- tetragonal MoW3S12 (P4): TPSS (remark: doubtful: it includes the strain energy of another functional's geometry) energy of mixing from WS3 and MoS3 in the P4/ncc structure -0.057 meV/atom